Simulation summary

crystal  case  functional  remark  mean nearest-neighbor distance of Sn [Å]  displacement of Sn from the lattice site [Å]  mean nearest-neighbor distance of the replaced atom in the undoped host [Å]
3C-SiC (space group F-43m) doped with 1.5×10²¹ cm⁻³ Sn occupying 3.12% of the C sites  ordered array of charge-neutral dopants, undoped r2SCAN cell parameters, dopant point group -43m  r2SCAN  not checked against measurements  2.271  0.00  1.887
3C-SiC (space group F-43m) doped with 1.5×10²¹ cm⁻³ Sn occupying 3.12% of the Si sites  ordered array of charge-neutral dopants, undoped r2SCAN cell parameters, dopant point group -43m  r2SCAN  not checked against measurements  2.084  0.00  1.887
SiGe (F-43m) with a substitutional tin concentration of 1.5×10²¹ cm⁻³ (6.25% of the silicon sublattice)  chemically ordered alloy, ordered neutral dopants, lattice constants fixed at pristine r2SCAN values, dopant site symmetry -43m  r2SCAN  not checked against measurements  2.568  0.00  2.402
Si (Fd-3m) with Sn on 1.56% of the Si sites (7.7×10²⁰ cm⁻³)  periodic array of neutral dopants, at the undoped r2SCAN lattice, site symmetry -43m  r2SCAN  not checked against measurements  2.525  0.00  2.357